PBE run on cubic calcium magnesium rubidium fluoride CaMgRb2F6 (Fm-3m), ε_[001] = -0.5%, uniaxial finished: ρ_calc = 3.634 g/cc, average distance from each atom to its closest neighbor = 2.260 Å, minimum distance from F to its nearest neighbors = 2.028 Å, longest F bond length in the first coordination shell = 2.273 Å, mean lateral strain ε_lat = 0.116 %